First-principles data

Task: estimate the r²SCAN result for tetragonal LaTi2BiO6 (space group I4mm, #107).
Answer: formation energy per atom -2.7 eV/atom

Task: estimate the PET-OMAD-S (machine-learned potential) result for rhombohedral Zr2WHf2C5 (space group R-3m, #166).
Answer: formation energy per atom -0.8 eV/atom

Q: What does SG4 give for cubic Ti6AgAu (space group Pm-3, #200)?
A: The formation energy per atom is -0.2 eV/atom.

Task: estimate the LAK result for ZrNbW (space group Imma) (remark: doubtful: it includes the strain energy of another functional's geometry).
Answer: formation energy per atom 0.0 eV/atom

Q: What does WC give for wurtzite-stannite Cu2HgGeS4 (space group Pmn21) (remark: doubtful: it includes the strain energy of another functional's geometry)?
A: The formation energy per atom is -0.4 eV/atom.

Task: estimate the PET-MAD-S 1.6 (machine-learned potential) result for CsBrF6 (space group R-3m).
Answer: formation energy per atom -1.6 eV/atom

Q: What does PET-MAD-S 1.6 (machine-learned potential) give for PbHgSeTe (space group P3m1)?
A: The formation energy per atom is -0.3 eV/atom.

Q: What does SCAN+rVV10 give for orthorhombic Mo2SSe3 (space group Pmn21, #31) (remark: doubtful: it includes the strain energy of another functional's geometry)?
A: The formation energy per atom is -0.7 eV/atom.

Q: What does HSE give for trigonal LaGaWO6 (space group P312, #149)?
A: The formation energy per atom is -2.6 eV/atom.

Q: What does SevenNet-l3i5 (machine-learned potential) give for orthorhombic MgSc3Se (space group Cmcm, #63) (remark: doubtful: it relaxed to a cell whose proportions differ from the given one's by over 8%)?
A: The formation energy per atom is -0.6 eV/atom.

Q: What does MACE-MPA-0 (machine-learned potential) give for monoclinic Zr4FeNiSb2 (space group Pm, #6)?
A: The formation energy per atom is -0.5 eV/atom.

Task: estimate the GGA-PBEsol result for rhombohedral Mg2PbBe2Te5 (space group R3m, #160).
Answer: formation energy per atom -0.4 eV/atom

Q: What does LDA give for orthorhombic Ag2ZnGeS2Se2 (space group Fmm2, #42)?
A: The formation energy per atom is -0.3 eV/atom.

Q: What does vdW-DF3-opt2 give for tetragonal Rb2SrCdAs2 (space group P-4m2, #115)?
A: The formation energy per atom is -0.7 eV/atom.

Q: What does PET-OMat-S (machine-learned potential) give for Ge3Sb2Se3Te3 (space group R3m) (remark: doubtful: it includes the strain energy of another functional's geometry)?
A: The formation energy per atom is -0.1 eV/atom.

Q: What does HSE give for orthorhombic Cd3Pb2Se5 (space group Imm2, #44)?
A: The formation energy per atom is -0.6 eV/atom.